Within PBEsol, zinc-blende manganese monoantimonide is found to have a magnetic moment of 1.99 μB/atom. Measurements on MnSb (P63/mmc) find a saturation moment per atom of 1.76 μB (0 K).

rhombohedral Fe$_3$In$_2$ in R$\bar{3}$m (+1% biaxial strain in the (0001) plane, other dimensions held) was studied in vdW-DF-C09, where its magnetic moment equals 1.19 μB/atom.

Within PBE, La5Ni6Ga11 in Cmmm is found to have a magnetic moment of 0.00 μB/atom.

tetragonal CdCoO$_2$ in P$\bar{4}$m2 was studied in HSEsol (remark: not the ground state), where its magnetic moment equals 0.75 μB/atom.

monoclinic Na$_2$NiTiO$_4$ in P2/m (+0.75% biaxial strain in the (100) plane) was studied in HSE06, where its magnetic moment equals 0.25 μB/atom.

Within WC, C14 Laves phase TiFe2 in P63/mmc (-2.4% biaxial strain in the (0001) plane) is found to have a magnetic moment of 0.25 μB/atom.

Within LDA, VCl2 in C2/m (+1.5% shear strain between [010] and [001]) is found to have a magnetic moment of 0.00 μB/atom.

Within LDA, orthorhombic Ni$_3$Ir in Pmm2 is found to have a magnetic moment of 0.32 μB/atom.

CuCoNiO4 in Pnma was studied in PBE+U, where its magnetic moment equals 0.29 μB/atom.

rhombohedral CuScCr$_2$Se$_6$ in R3 (on the lattice of CuAlCr2Se6) was studied in PBE, where its magnetic moment equals 0.46 μB/atom.

Co8Sb3As in P4mm (spins ferromagnetic) was studied in LDA, where its magnetic moment equals 0.44 μB/atom.

Within PBEsol, cubic RuCoAgAl in F$\bar{4}$3m is found to have a magnetic moment of 0.46 μB/atom.

Within PBE+U, orthorhombic Gd$_6$Pt$_2$Ga in Immm is found to have a magnetic moment of 4.97 μB/atom.

Within r2SCAN, orthorhombic RuCoPtNi in Pmmm is found to have a magnetic moment of 1.29 μB/atom.

monoclinic Cr$_3$Mn$_3$P$_2$ in C2 was studied in PBE, where its magnetic moment equals 0.00 μB/atom.

Within LDA (VWN), rhombohedral AgCrS$_2$ (silver chromium disulfide) in R3m is found to have a magnetic moment of 0.75 μB/atom.